{"formula": "ordered ScGa0.2Al0.8", "sg": "P4/mmm, tetragonal", "xc": "r²SCAN", "single-crystal elastic constant C11 [GPa]": 99.1, "single-crystal elastic constant C12 [GPa]": 72.6, "single-crystal elastic constant C13 [GPa]": 73.2, "single-crystal elastic constant C33 [GPa]": 97.5, "single-crystal elastic constant C44 [GPa]": 94.3, "single-crystal elastic constant C66 [GPa]": 94.5}
{"formula": "Cs6OCl4", "sg": "R-3c", "xc": "r2SCAN+rVV10", "computed VBM–CBM gap [eV]": 2.49}
{"formula": "TiCo5 intermetallic", "sg": "Cmmm, orthorhombic", "xc": "r²SCAN", "DOS at the Fermi level [per eV per atom]": 0.64}
{"formula": "wolframite-type MnMoO4", "sg": "P2/c", "xc": "r2SCAN+U shifted to the HSE06 gap", "computed optical absorption onset relative to Eg [eV]": 0.16, "optical absorption edge at 10 μm⁻¹ (direct transitions only) [eV]": 2.84, "direct optical absorption coefficient α at λ = 589 nm [per μm]": 0.00, "theoretical maximum power conversion efficiency of a 0.5 μm thick solar cell from direct absorption [%]": 8.4}
{"formula": "Pd5In2Ga intermetallic", "sg": "Pbam, orthorhombic", "xc": "r²SCAN", "ρλ product along the least favorable axis [×10⁻¹⁶ Ω m²]": 20.0}
{"formula": "Cs2MgBr4", "sg": "P21/m", "xc": "r2SCAN + spin-orbit coupling", "hole-band spin splitting [meV]": 0.00, "spin-splitting coefficient αVB [eV Å]": 0.00, "conduction-electron spin splitting [meV]": 0.00, "conduction-band spin-splitting coefficient α [eV Å]": 0.00}
{"formula": "PbZnS2O8", "sg": "R-3, rhombohedral", "xc": "r²SCAN", "ΔE(VB1–VB2) [eV]": 0.00}
{"formula": "C22H24N2O6S", "sg": "P1, triclinic", "xc": "r2SCAN+rVV10", "distance to the convex hull [meV atom⁻¹]": 270, "energy of cohesion [eV per atom]": 4.82, "density [g cm⁻³]": 1.42}
{"formula": "cesium lithium iridium fluoride (Cs2LiIrF6)", "sg": "Fm-3m, cubic", "xc": "r²SCAN", "distance to the convex hull [meV atom⁻¹]": 56, "energy of cohesion [eV per atom]": 4.05, "density [g cm⁻³]": 6.11, "formation energy E_f calculated with spin–orbit coupling (SOC) [eV per atom]": -2.528}
{"formula": "NiRh4Zn3 intermetallic", "sg": "Pmmm, orthorhombic", "xc": "r²SCAN", "nickel electric field gradient (Vzz) [×10²¹ V/m²]": -0.94, "ηQ(Ni)": 0.01, "Ni quadrupolar coupling constant CQ (absolute value) [MHz]": 3.70, "highest pure quadrupole resonance frequency of nickel [MHz]": 1.85}
{"formula": "AgTe2Se", "sg": "R3m, rhombohedral", "xc": "r2SCAN+rVV10", "mean Bader effective charge QB of Ag [e]": 0.21, "mean Bader effective charge QB of Te [e]": 0.13, "mean Bader effective charge QB of Se [e]": -0.47}
{"formula": "Pd8InSb2", "sg": "C2/m", "xc": "r²SCAN", "small-sphere absorption in water over the 400–700 nm range [μm²/μm³]": 20, "small-sphere absorption in water over the 700–1350 nm range [μm²/μm³]": 5.3}
{"formula": "barium strontium gold phosphide (BaSrAu2P2)", "sg": "P-3m1, trigonal", "xc": "r²SCAN", "DOS at the Fermi level [per eV per atom]": 0.076}
{"formula": "AgTmP2Se6", "sg": "P-31c, trigonal", "xc": "r2SCAN+rVV10", "electron effective mass in the ab plane [m_e]": 1.1, "electron effective mass along the c axis [m_e]": 4.9}
{"formula": "La3Ge3Si2", "sg": "Cmcm", "xc": "r²SCAN", "optical dielectric constant (real part, 633 nm)": -3.6, "imaginary dielectric function ε2(633 nm)": 17}
{"formula": "calcium palladium phosphide (CaPd4P2)", "sg": "P4_2/mnm, tetragonal", "xc": "r²SCAN", "occupation n_4d per Pd atom": 9.3, "occupied Pd 4d band centre relative to EF [eV]": -3.51, "occupation n_3p per P atom": 3.8, "occupied P 3p band centre relative to EF [eV]": -4.51}
{"formula": "La3NiSn3", "sg": "C2/m", "xc": "r²SCAN", "DOS(EF) (with SOC) [per eV per atom]": 0.64}
{"formula": "KTl2UCl6", "sg": "C2/m", "xc": "r2SCAN+U", "distance to the convex hull [meV atom⁻¹]": 42, "density [g cm⁻³]": 4.37}
{"formula": "Sr2PtZn2", "sg": "C2/m", "xc": "r²SCAN", "L*": 76, "colour parameter a*": 2, "colour coordinate b*": -2, "chroma (C*ab)": 3}
{"formula": "HfCoPdZn intermetallic", "sg": "F-43m, cubic", "xc": "r²SCAN", "net magnetization [μ_B/atom]": 0.00}
{"formula": "cadmium neptunium titanium oxide (CdNpTiO6)", "sg": "P-31c, trigonal", "xc": "r²SCAN", "formation energy per atom [eV per atom]": -2.72}
{"formula": "calcium iridium arsenide (Ca4Ir8As7)", "sg": "P2_1/m, monoclinic", "xc": "r²SCAN", "mean Bader effective charge QB of Ca [e]": 1.44, "mean Bader effective charge QB of Ir [e]": -0.66, "mean Bader effective charge QB of As [e]": -0.07}
{"formula": "scandium iridium copper silicide (ScIrCuSi2)", "sg": "I-4m2, tetragonal", "xc": "r²SCAN", "optical dielectric constant (real part, 633 nm)": -0.93, "imaginary dielectric function ε2(633 nm)": 16}
{"formula": "CaPd2In2 intermetallic", "sg": "P2_1/m, monoclinic", "xc": "r²SCAN", "formation energy per atom [eV per atom]": -0.67}